tetragonal ScNb<sub>3</sub>Tc<sub>2</sub>Ru<sub>2</sub>H (No. 123), spin-orbit: if heavy
functional: r2SCAN
electrical resistivity due to phonon scattering at 300 K in the direction of highest conductivity (r²SCAN plus any spin-orbit coupling correction): 24.77 μΩ cm
r2SCAN electrical resistivity anisotropy ratio (max/min, including any SOC correction): 1.93
ρ<sub>ph</sub>(77 K) from Ziman's formula (r2SCAN, with any SOC correction): 3.66 μΩ cm
temperature coefficient of the phonon-limited resistivity at 300 K (r2SCAN, with any spin-orbit correction): 0.376 % per K
electron mean free time in the Drude model at 300 K: 12.1 fs
intraband plasma energy at the r2SCAN level: 3.70 eV

orthorhombic LiMgSc<sub>6</sub>Zr<sub>4</sub>N<sub>12</sub> (No. 42), spin-orbit: if heavy
functional: r2SCAN
electrical resistivity due to phonon scattering at 300 K in the direction of highest conductivity (r²SCAN plus any spin-orbit coupling correction): 23.80 μΩ cm
r2SCAN electrical resistivity anisotropy ratio (max/min, including any SOC correction): 1.57
ρ<sub>ph</sub>(77 K) from Ziman's formula (r2SCAN, with any SOC correction): 1.35 μΩ cm
temperature coefficient of the phonon-limited resistivity at 300 K: 0.512 % per K
Drude relaxation time at 300 K (r2SCAN, with any spin-orbit correction): 20.0 fs
Drude plasma frequency from r2SCAN, SOC-corrected where applicable: 2.83 eV

orthorhombic LiY<sub>2</sub>Mg<sub>2</sub>AlB<sub>12</sub> (No. 25), spin-orbit: if heavy
functional: r2SCAN
electrical resistivity due to phonon scattering at 300 K in the direction of highest conductivity (r²SCAN plus any spin-orbit coupling correction): 5.87 μΩ cm
r2SCAN electrical resistivity anisotropy ratio (max/min, including any SOC correction): 5.28
ρ<sub>ph</sub>(77 K) from Ziman's formula (r2SCAN, with any SOC correction): 0.46 μΩ cm
temperature coefficient of the phonon-limited resistivity at 300 K: 0.581 % per K
Drude relaxation time at 300 K (r2SCAN, with any spin-orbit correction): 22.8 fs
Drude plasma frequency from r2SCAN, SOC-corrected where applicable: 4.22 eV

MoNiP2 (P63/mmc), spin-orbit: if heavy
functional: r2SCAN
electrical resistivity due to phonon scattering at 300 K in the direction of highest conductivity (r²SCAN plus any spin-orbit coupling correction): 21.55 μΩ cm
r2SCAN electrical resistivity anisotropy ratio (max/min, including any SOC correction): 1.02
electron-phonon resistivity at 77 K in the Ziman approximation: 2.48 μΩ cm
temperature coefficient of the phonon-limited resistivity at 300 K (r2SCAN, with any spin-orbit correction): 0.392 % per K
Drude relaxation time at 300 K (r2SCAN, with any spin-orbit correction): 19.6 fs
Drude plasma frequency from r2SCAN, SOC-corrected where applicable: 3.39 eV

tetragonal strontium aluminum silicide SrAl<sub>3</sub>Si (No. 107), spin-orbit: if heavy
functional: r2SCAN
electrical resistivity due to phonon scattering at 300 K in the direction of highest conductivity (r²SCAN plus any spin-orbit coupling correction): 15.76 μΩ cm
r2SCAN electrical resistivity anisotropy ratio (max/min, including any SOC correction): 3.76
electron-phonon resistivity at 77 K in the Ziman approximation: 3.02 μΩ cm
temperature coefficient of the phonon-limited resistivity at 300 K (r2SCAN, with any spin-orbit correction): 0.375 % per K
Drude relaxation time at 300 K (r2SCAN, with any spin-orbit correction): 8.8 fs
Drude plasma frequency from r2SCAN, SOC-corrected where applicable: 5.16 eV

ZnSc$_{2}$B$_{6}$ (Pmma), spin-orbit: if heavy
functional: r2SCAN
electrical resistivity due to phonon scattering at 300 K in the direction of highest conductivity (r²SCAN plus any spin-orbit coupling correction): 8.10 μΩ cm
r2SCAN electrical resistivity anisotropy ratio (max/min, including any SOC correction): 3.02
ρ<sub>ph</sub>(77 K) from Ziman's formula (r2SCAN, with any SOC correction): 0.65 μΩ cm
temperature coefficient of the phonon-limited resistivity at 300 K: 0.532 % per K
Drude relaxation time at 300 K (r2SCAN, with any spin-orbit correction): 20.2 fs
Drude plasma frequency from r2SCAN, SOC-corrected where applicable: 4.23 eV

trigonal intermetallic Ni<sub>2</sub>GaAl<sub>2</sub> (No. 164)
functional: r2SCAN
electrical resistivity due to phonon scattering at 300 K in the direction of highest conductivity (r²SCAN plus any spin-orbit coupling correction): 5.13 μΩ cm

Mg2N (R-3m), spin-orbit: if heavy
functional: r2SCAN
electrical resistivity due to phonon scattering at 300 K in the direction of highest conductivity (r²SCAN plus any spin-orbit coupling correction): 21.87 μΩ cm
r2SCAN electrical resistivity anisotropy ratio (max/min, including any SOC correction): 1.38
ρ<sub>ph</sub>(77 K) from Ziman's formula (r2SCAN, with any SOC correction): 2.60 μΩ cm
temperature coefficient of the phonon-limited resistivity at 300 K (r2SCAN, with any spin-orbit correction): 0.404 % per K
Drude relaxation time at 300 K (r2SCAN, with any spin-orbit correction): 11.0 fs
Drude plasma frequency from r2SCAN, SOC-corrected where applicable: 4.29 eV